Simulation summary

Q: What does HSE06 give for the (010) surface of Hf6In5Sb [Cmmm] (6.6 Å film)?
A: The work function φ is 4.05 eV.

Task: estimate the r²SCAN result for Au substituting for Pt (next to 5 Pt, 8 Sc and 1 Zn) in Sc5Pt4Zn [P4/mmm] (1 in 16).
Answer: substitution energy E_sub 0.97 eV

Q: What does HSE06 give for a Fe_Al center (next to 1 Al and 4 Au) in Al6Au2Ba2Si3 [I4mm, no. 107] (1/12 substitution)?
A: The density of states N(E) averaged over approximately E_F ± 0.4 eV is 0.270 states/eV per atom, the electron spin polarization in an energy window around E_F is 1.35 %, the net spin magnetic moment per cell is 3.533 Bohr magnetons and the largest local magnetic moment (spin contribution) is 3.598 Bohr magnetons.

Q: What does HSE06 give for Ni substituting for Pd in HfPdCuIn [F-43m] (1 in 8)?
A: The density of states N(E) averaged over approximately E_F ± 0.4 eV is 0.291 states/eV per atom.